First-principles data

We ran rSCAN on ReC2 [P63/mmc] and found that its atomic volume is 9.6 Å³/atom.
When ordered Sn1.5GeSi0.5N4 [Pm, monoclinic] (biaxially strained by -2% in the (001) plane) is calculated with PBEsol, the atomic volume is 13.8 Å³/atom.
When MnFe3N [P4/mmm, tetragonal] is calculated with PBEsol, the atomic volume is 10.3 Å³/atom.
We ran PBE on ZrTaV2Co2 [Amm2, orthorhombic] and found that its atomic volume is 14.5 Å³/atom.
We ran PET-OMat-S (machine-learned potential) on CoAgAl6 [P-6m2] and found that its atomic volume is 16.1 Å³/atom.
We ran rev-vdW-DF2 on ordered MoS0.5Se1.5 [P3m1, trigonal] (biaxially strained by +2% in the (0001) plane) and found that its atomic volume is 20.4 Å³/atom.
When Fe3Co [Cmmm, orthorhombic] (+0.75% [001] uniaxial strain) is calculated with MEAM (force field), the atomic volume is 11.6 Å³/atom.
We ran PBE on TiIrO3 [R3c, rhombohedral] and found that its atomic volume is 11.0 Å³/atom.